rev-vdW-DF2 predicts that the band of the N-N stretch of NH2 bonded to N (one mode per cell) at the reacting site after the step O-MoCl4* + N2H4 → O-MoCl3(NHNH2)* + HCl (earlier: MoCl5 binds at O-H and loses Cl as HCl) on (101) surface of α-cristobalite SiO2 with 4.9 Q³ silanols/nm² (1.6 nm² cell) (remark: such values missed their lab check in r2SCAN+rVV10; the product may have lower forms) has a harmonic vibrational wavenumber ν̃ of 1249 cm-1.